Calculated properties

Formula	System	Functional	Remark	Difference in gas-referenced transition-state energy between the covered and clean surfaces (covered − clean) [eV]
reaction Ir(EtCp)(chd)* → Ir(EtCp)* + chd* on Ir(111) precovered with 7.4 O per nm²	1.61 nm² cell, chd: 1,3-cyclohexadiene	RPBE//rev-vdW-DF2	the clean surface's value is doubtful; DFT didn't follow the whole path; it binds differently on the clean surface	0.72
Mo(PF₃)₆* → Mo(PF₃)₅* + PF₃* on Mo(110) precovered with 4.6 H atoms/nm²	slab area 1.75 × 10⁻¹⁴ cm² per cell	optB88-vdW//rev-vdW-DF2	the same calculation in rev-vdW-DF2 missed its lab check on clean surfaces' barriers; only an estimate, as no saddle converged; it binds differently on the clean surface; the clean surface's value is doubtful	-0.98
Zn(C₂H₅)₂* → Zn(C₂H₅)* + C₂H₅* on Ru(0001) precovered with 15.7 Zn atoms/nm²	slab area 1.02 × 10⁻¹⁴ cm² per cell	RPBE//rev-vdW-DF2	the clean surface's value is doubtful	0.59
the reaction (CH3)2NNH2* → CH3N(CH2)NH2* + H* on Rh(111) precovered with 1.3 hfac per nm²	1.57 nm² cell, hfac: hexafluoroacetylacetonate	optB88-vdW//rev-vdW-DF2	the same calculation in rev-vdW-DF2 missed its lab check on clean surfaces' barriers; the clean surface's cell may differ in width	-0.58